Computed values

* gas-phase reaction Al(N(CH3)2)3 → Al(N(CH3)2)2 + N(CH3)2: a collision-limit estimate on ωB97M-V//PBE0-D3(BJ) with Lindemann falloff (remark: not checked against measurements) decadic logarithm of the maximum rate coefficient in s⁻¹ at 300 °C in 100 Pa of N2 -15.6
* gas-phase reaction CHCCHCHCHO → CHCCHCHCO + H: a collision-limit estimate on ωB97M(2)//PBE0-D3(BJ) with Lindemann falloff (remark: not checked against measurements) decadic logarithm of the maximum rate coefficient in s⁻¹ at 300 °C in 100 Pa of N2 -14.6